Simulation summary

a dielectric-dependent hybrid + spin-orbit coupling run on Ca0.5Sr0.5SnO3/Pb0.5Sr0.5ZrO3 heterostructure, pseudomorphic on NdScO3(001) finished: valence band offset of Ca0.5Sr0.5SnO3 with respect to Pb0.5Sr0.5ZrO3 = -1.64 eV, computed band gap Eg of Ca0.5Sr0.5SnO3 = 4.56 eV, computed band gap Eg of Pb0.5Sr0.5ZrO3 = 4.09 eV
HSE06 + spin-orbit coupling run on Ga0.75In0.25Sb/InSb0.6875P0.3125 heterostructure, pseudomorphic on In0.75Al0.25Sb(001) (remark: a layer has next to no gap) finished: valence band offset of Ga0.75In0.25Sb with respect to InSb0.6875P0.3125 = 0.216 eV, computed band gap Eg of Ga0.75In0.25Sb = -0.139 eV, computed band gap Eg of InSb0.6875P0.3125 = 0.00325 eV
a dielectric-dependent hybrid + spin-orbit coupling run on β-Ga1.75Al0.25O3/β-Al0.5In0.25Ga1.25O3 heterostructure, pseudomorphic on β-Al0.5In0.25Ga1.25O3(−201) (remark: this method failed a lab check: barrier for holes) finished: valence band offset of β-Ga1.75Al0.25O3 with respect to β-Al0.5In0.25Ga1.25O3 = -0.136 eV
a dielectric-dependent hybrid + spin-orbit coupling run on β-Al0.25In0.25Ga1.5O3/β-AlIn0.25Ga0.75O3 on β-Al0.25In0.25Ga1.5O3(−201) (remark: this method failed a lab check: barrier for holes) finished: valence band offset of β-Al0.25In0.25Ga1.5O3 with respect to β-AlIn0.25Ga0.75O3 = 0.190 eV
a dielectric-dependent hybrid + spin-orbit coupling run on PbSn0.75Hf0.25O3/BaGe0.5Sn0.5O3 heterostructure, pseudomorphic on BaSnO3(001) finished: valence band offset of PbSn0.75Hf0.25O3 with respect to BaGe0.5Sn0.5O3 = 0.573 eV, computed band gap Eg of PbSn0.75Hf0.25O3 = 3.43 eV, computed band gap Eg of BaGe0.5Sn0.5O3 = 1.52 eV
HSE06 + spin-orbit coupling run on GaAs/MgTe0.125S0.875 heterostructure, pseudomorphic on MgS(110) finished: valence band offset of GaAs with respect to MgTe0.125S0.875 = 1.65 eV, computed band gap Eg of GaAs = 1.31 eV, computed band gap Eg of MgTe0.125S0.875 = 3.44 eV
a dielectric-dependent hybrid + spin-orbit coupling run on β-Ga1.75In0.25O3/β-AlGa0.75In0.25O3 heterostructure, pseudomorphic on β-Ga1.75In0.25O3(001) (remark: this method failed a lab check: barrier for holes) finished: valence band offset of β-Ga1.75In0.25O3 with respect to β-AlGa0.75In0.25O3 = 0.144 eV
a dielectric-dependent hybrid + spin-orbit coupling run on β-Al0.5In0.5GaO3/β-AlIn0.5Ga0.5O3 on β-Al0.25In0.25Ga1.5O3(−201) (remark: this method failed a lab check: barrier for holes) finished: valence band offset of β-Al0.5In0.5GaO3 with respect to β-AlIn0.5Ga0.5O3 = 0.192 eV
HSE06 + spin-orbit coupling run on In0.125Al0.875N/Al0.75Ga0.25N on GaN(0001) (remark: this method failed a lab check: barrier for holes) finished: valence band offset of In0.125Al0.875N with respect to Al0.75Ga0.25N = -0.0404 eV
a dielectric-dependent hybrid + spin-orbit coupling run on Bi0.5La0.5AlO3/KSb0.75Ta0.25O3 heterostructure, pseudomorphic on NaTaO3(001) finished: valence band offset of Bi0.5La0.5AlO3 with respect to KSb0.75Ta0.25O3 = 1.04 eV, computed band gap Eg of Bi0.5La0.5AlO3 = 4.57 eV, computed band gap Eg of KSb0.75Ta0.25O3 = 3.73 eV
HSE06 + spin-orbit coupling run on Ga0.5625Al0.4375As/MgSe0.4375S0.5625 heterostructure, pseudomorphic on In0.6875Al0.3125P(110) finished: valence band offset of Ga0.5625Al0.4375As with respect to MgSe0.4375S0.5625 = 2.15 eV, computed band gap Eg of Ga0.5625Al0.4375As = 1.59 eV, computed band gap Eg of MgSe0.4375S0.5625 = 3.90 eV
a dielectric-dependent hybrid + spin-orbit coupling run on NaNbO3/CaZrO3 heterostructure, pseudomorphic on GdScO3(001) finished: valence band offset of NaNbO3 with respect to CaZrO3 = 0.499 eV, computed band gap Eg of NaNbO3 = 3.26 eV, computed band gap Eg of CaZrO3 = 6.20 eV
HSE06 + spin-orbit coupling run on Ga0.8125Al0.1875N/Ga0.9375Al0.0625N heterostructure, pseudomorphic on GaN(0001) (remark: this method failed a lab check: barrier for holes) finished: valence band offset of Ga0.8125Al0.1875N with respect to Ga0.9375Al0.0625N = -0.0945 eV
HSE06 + spin-orbit coupling run on Mg0.9375Cd0.0625Se/In0.5625Al0.4375As0.9375P0.0625 heterostructure, pseudomorphic on Mg0.9375Cd0.0625Se(110) finished: valence band offset of Mg0.9375Cd0.0625Se with respect to In0.5625Al0.4375As0.9375P0.0625 = -1.58 eV, computed band gap Eg of Mg0.9375Cd0.0625Se = 3.33 eV, computed band gap Eg of In0.5625Al0.4375As0.9375P0.0625 = 1.20 eV
a dielectric-dependent hybrid + spin-orbit coupling run on β-Ga2O3/β-Al0.75Ga1.25O3 on β-AlIn0.25Ga0.75O3(001) (remark: this method failed a lab check: barrier for holes) finished: valence band offset of β-Ga2O3 with respect to β-Al0.75Ga1.25O3 = 0.0562 eV
a dielectric-dependent hybrid + spin-orbit coupling run on CaZrO3/Pb0.5Ca0.5SnO3 heterostructure, pseudomorphic on SrTiO3(001) finished: valence band offset of CaZrO3 with respect to Pb0.5Ca0.5SnO3 = -1.17 eV, computed band gap Eg of CaZrO3 = 6.23 eV, computed band gap Eg of Pb0.5Ca0.5SnO3 = 3.51 eV
a dielectric-dependent hybrid + spin-orbit coupling run on β-In0.25Al0.75GaO3/β-AlGa0.5In0.5O3 heterostructure, pseudomorphic on β-In0.25Al0.75GaO3(010) (remark: this method failed a lab check: barrier for holes) finished: valence band offset of β-In0.25Al0.75GaO3 with respect to β-AlGa0.5In0.5O3 = 0.0856 eV
a dielectric-dependent hybrid + spin-orbit coupling run on Na0.5K0.5TaO3/BiScO3 heterostructure, pseudomorphic on BiScO3(001) finished: valence band offset of Na0.5K0.5TaO3 with respect to BiScO3 = -0.771 eV, computed band gap Eg of Na0.5K0.5TaO3 = 3.78 eV, computed band gap Eg of BiScO3 = 3.49 eV
HSE06 + spin-orbit coupling run on Cd0.125Zn0.875O/Mg0.125Zn0.875O on ZnO(0001) (remark: this method failed a lab check: barrier for holes) finished: valence band offset of Cd0.125Zn0.875O with respect to Mg0.125Zn0.875O = 0.144 eV
a dielectric-dependent hybrid + spin-orbit coupling run on Pb0.5Ba0.5HfO3/PbSnO3 heterostructure, pseudomorphic on LaInO3(001) finished: valence band offset of Pb0.5Ba0.5HfO3 with respect to PbSnO3 = 0.00715 eV, computed band gap Eg of Pb0.5Ba0.5HfO3 = 4.45 eV, computed band gap Eg of PbSnO3 = 2.99 eV
a dielectric-dependent hybrid + spin-orbit coupling run on β-Ga2O3/β-In0.25Ga1.75O3 on β-In0.25Ga1.75O3(−201) (remark: this method failed a lab check: barrier for holes) finished: valence band offset of β-Ga2O3 with respect to β-In0.25Ga1.75O3 = -0.0569 eV
HSE06 + spin-orbit coupling run on MgTe0.0625Se0.9375/Ga0.625In0.375As heterostructure, pseudomorphic on InP(110) finished: valence band offset of MgTe0.0625Se0.9375 with respect to Ga0.625In0.375As = -1.58 eV, computed band gap Eg of MgTe0.0625Se0.9375 = 3.20 eV, computed band gap Eg of Ga0.625In0.375As = 0.575 eV
HSE06 + spin-orbit coupling run on Ge/Ga0.125Al0.875As heterostructure, pseudomorphic on GaAs(110) finished: valence band offset of Ge with respect to Ga0.125Al0.875As = 1.17 eV, computed band gap Eg of Ge = 0.711 eV, computed band gap Eg of Ga0.125Al0.875As = 1.96 eV
HSE06 + spin-orbit coupling run on AlN/Al0.875In0.125N heterostructure, pseudomorphic on Al0.875In0.125N(0001) (remark: this method failed a lab check: barrier for holes) finished: valence band offset of AlN with respect to Al0.875In0.125N = -0.0674 eV
a dielectric-dependent hybrid + spin-orbit coupling run on β-AlGaO3/β-Al0.5In0.25Ga1.25O3 heterostructure, pseudomorphic on β-Ga2O3(001) (remark: this method failed a lab check: barrier for holes) finished: valence band offset of β-AlGaO3 with respect to β-Al0.5In0.25Ga1.25O3 = -0.165 eV
a dielectric-dependent hybrid + spin-orbit coupling run on K0.5Ag0.5TaO3/Ca0.5Pb0.5TiO3 on SrTiO3(001) finished: valence band offset of K0.5Ag0.5TaO3 with respect to Ca0.5Pb0.5TiO3 = -1.11 eV, computed band gap Eg of K0.5Ag0.5TaO3 = 3.50 eV, computed band gap Eg of Ca0.5Pb0.5TiO3 = 2.26 eV
a dielectric-dependent hybrid + spin-orbit coupling run on Sr0.5Pb0.5Zr0.5Sn0.5O3/PbHfO3 heterostructure, pseudomorphic on PbHfO3(001) finished: valence band offset of Sr0.5Pb0.5Zr0.5Sn0.5O3 with respect to PbHfO3 = -0.196 eV, computed band gap Eg of Sr0.5Pb0.5Zr0.5Sn0.5O3 = 4.48 eV, computed band gap Eg of PbHfO3 = 3.48 eV
HSE06 + spin-orbit coupling run on Sn0.03125Ge0.96875/Ga0.9375In0.0625As heterostructure, pseudomorphic on GaAs(110) finished: valence band offset of Sn0.03125Ge0.96875 with respect to Ga0.9375In0.0625As = 0.610 eV, computed band gap Eg of Sn0.03125Ge0.96875 = 0.579 eV, computed band gap Eg of Ga0.9375In0.0625As = 1.20 eV
HSE06 + spin-orbit coupling run on GaP0.125As0.875/In0.125Al0.75Ga0.125P0.8125Sb0.1875 heterostructure, pseudomorphic on GaAs(001) finished: valence band offset of GaP0.125As0.875 with respect to In0.125Al0.75Ga0.125P0.8125Sb0.1875 = 0.385 eV, computed band gap Eg of GaP0.125As0.875 = 1.40 eV, computed band gap Eg of In0.125Al0.75Ga0.125P0.8125Sb0.1875 = 1.71 eV
HSE06 + spin-orbit coupling run on GaSb/Zn0.9375Hg0.0625Te heterostructure, pseudomorphic on GaSb(110) finished: valence band offset of GaSb with respect to Zn0.9375Hg0.0625Te = 0.709 eV, computed band gap Eg of GaSb = 0.593 eV, computed band gap Eg of Zn0.9375Hg0.0625Te = 1.77 eV
a dielectric-dependent hybrid + spin-orbit coupling run on CaHfO3/LaGa0.25Sc0.75O3 on SrTiO3(001) finished: valence band offset of CaHfO3 with respect to LaGa0.25Sc0.75O3 = -0.463 eV, computed band gap Eg of CaHfO3 = 6.71 eV, computed band gap Eg of LaGa0.25Sc0.75O3 = 6.41 eV
a dielectric-dependent hybrid + spin-orbit coupling run on Bi0.5Y0.5ScO3/Ba0.5Ca0.5Zr0.25Hf0.75O3 heterostructure, pseudomorphic on SrZr0.75Sn0.25O3(001) finished: valence band offset of Bi0.5Y0.5ScO3 with respect to Ba0.5Ca0.5Zr0.25Hf0.75O3 = 1.24 eV, computed band gap Eg of Bi0.5Y0.5ScO3 = 4.11 eV, computed band gap Eg of Ba0.5Ca0.5Zr0.25Hf0.75O3 = 5.91 eV